Calculated properties

When the (100) surface plane of ordered InAs0.8Sb0.2 in Imm2, No. 44 (8.7 Å thin film) is calculated with optB86b-vdW, the electron affinity is 4.19 eV.
We ran HLE17 on a sheet of CrSCl in P3m1 (3 layers) (remark: doubtful) and found that its electron affinity is 6.73 eV.
When the (010) surface plane of MgZn4Se4Te in Imm2, No. 44 (6.1 Å thin film) is calculated with LDA, the electron affinity is 3.91 eV.
We ran HSE06 on the (110) surface plane of strontium metavanadate in C2/m, No. 12 (13.4 Å thin film) (remark: doubtful: the cells may differ in a second way, such as a distortion that only some of them made, so their differences needn't come from the stated change) and found that its electron affinity is 3.75 eV.